Simulation summary

Formula & Functional & Remark & Result \\
\hline
Zn$_{x}$Cd$_{1-x}$Se (x = 0.5625)/Zn$_{0.4375}$Cd$_{0.3125}$Mg$_{0.25}$Se, (001) orientation, at the in-plane lattice constant of Zn$_{0.625}$Cd$_{0.375}$Se & HSE06 with spin–orbit coupling & - & conduction band offset of Zn$_{0.4375}$Cd$_{0.3125}$Mg$_{0.25}$Se with respect to Zn$_{0.5625}$Cd$_{0.4375}$Se 0.200 eV; valence band offset of Zn$_{0.5625}$Cd$_{0.4375}$Se with respect to Zn$_{0.4375}$Cd$_{0.3125}$Mg$_{0.25}$Se 0.189 eV; computed bandgap of Zn$_{0.5625}$Cd$_{0.4375}$Se 1.80 eV; computed bandgap of Zn$_{0.4375}$Cd$_{0.3125}$Mg$_{0.25}$Se 2.19 eV \\
rhombohedral AgScO$_{2}$(0001) with a tetragonal BaMoO$_{4}$(001) overlayer & r²SCAN+rVV10 & - & work of separation W$_{sep}$ 0.689 J/m2; minimum atom–atom distance between film and substrate 2.17 angstrom; interface dipole potential step ΔV -0.427 eV \\
orthorhombic W$_{2}$C(010) on top of monoclinic Ta$_{2}$O$_{5}$(110) & r²SCAN+rVV10 with HSE06 band edges & this method failed a lab check: a barrier's change between two metals on one substrate & Schottky barrier height for electrons 0.732 eV; Schottky barrier height for holes 3.95 eV \\
cubic RbMnF$_{3}$(110) with a cubic Ni$_{3}$Ge(110) overlayer & r²SCAN+rVV10 & this method failed a lab check: work of separation & work of separation W$_{sep}$ 0.979 J/m2 \\
orthorhombic Ag$_{2}$SO$_{4}$(011) with an orthorhombic YSi(111) overlayer, lattice match 2 & r²SCAN+rVV10 & this method failed a lab check: work of separation & work of separation W$_{sep}$ 1.75 J/m2 \\
Fm-3m Ir2P(100) on Fdd2 Ba3P4(010) & r²SCAN+rVV10 with HSE06 band edges & this method failed a lab check: a barrier's change between two metals on one substrate & Schottky barrier height for electrons 0.641 eV; Schottky barrier height for holes 0.429 eV \\
P63/mmc Tl(0001) on Pnnm InS(101) & r²SCAN+rVV10 with HSE06 band edges & this method failed a lab check: a barrier's change between two metals on one substrate & Schottky barrier height for electrons 0.639 eV; Schottky barrier height for holes 1.25 eV \\
amorphous Ga0.7Hf0.3O1.65 on 4H-SiC & r²SCAN with hybrid band edges & a learned potential made the glass; this method failed a lab check: barrier for electrons & conduction band offset (barrier for electrons) -0.0850 eV \\
cubic PtAs$_{2}$(100)/orthorhombic LaAsTe(101) interface & r²SCAN+rVV10 with HSE06 band edges & - & valence band offset of PtAs$_{2}$ with respect to LaAsTe -0.165 eV; conduction band offset of PtAs$_{2}$ with respect to LaAsTe 0.0950 eV \\
cubic PbS(100) with a cubic YSb(100) overlayer & r²SCAN+rVV10 & this method failed a lab check: work of separation & work of separation W$_{sep}$ 1.16 J/m2 \\
cubic Ge(100) with a cubic NdN(100) overlayer & r²SCAN+rVV10 & - & work of separation W$_{sep}$ 0.608 J/m2; minimum atom–atom distance between film and substrate 3.20 angstrom; interface dipole potential step ΔV -1.60 eV \\
P6/mmm TaB2(10-11) on P63/mmc SrCuAs(0001) & r²SCAN+rVV10 with HSE06 band edges & this method failed a lab check: a barrier's change between two metals on one substrate & Schottky barrier height for electrons 0.785 eV; Schottky barrier height for holes -0.261 eV \\
Im-3m Na(110) on F-43m SiC(110) & r²SCAN+rVV10 & this method failed a lab check: work of separation & work of separation W$_{sep}$ 1.22 J/m2 \\
P63/mmc MnAs(10-10) on Cmcm TiSi2(010) & r²SCAN+rVV10 & - & work of separation W$_{sep}$ 1.98 J/m2; minimum atom–atom distance between film and substrate 2.42 angstrom; Φ(MnAs) − Φ(TiSi$_{2}$) 1.19 eV \\
BiScO$_{3}$/AgNbO$_{3}$, (001) orientation, at the in-plane lattice constant of AgNbO$_{3}$ & a dielectric-dependent hybrid with spin–orbit coupling & - & valence band offset of BiScO$_{3}$ with respect to AgNbO$_{3}$ 0.0663 eV; computed bandgap of BiScO$_{3}$ 3.61 eV; computed bandgap of AgNbO$_{3}$ 2.26 eV \\
monolayer GaSe on IrO2(110) & r²SCAN+rVV10 & - & unrelaxed interfacial cleavage energy 0.416 J/m2; vertical distance between the monolayer and the surface 2.29 angstrom; contact work function 6.11 eV; vacuum level change (sheet-covered minus bare surface) -0.479 eV \\